LDA predicts that a parallel bilayer of GaS in AbbA AbbA stacking (compressed along the stacking direction at 1 GPa, stacking written bottom first, anions in caps) (remark: not checked against measurements) has an energy (enthalpy) relative to AbbA BccB stacking of 97.07 meV per unit cell and an interlayer spacing between the facing atomic planes of 3.511 Å.